DFT results

We ran RPBE on NbP [F-43m] (remark: doubtful: it includes the strain energy of another functional's geometry) and found that its relative total energy (I41md phase taken as zero) is 904.5 meV/atom.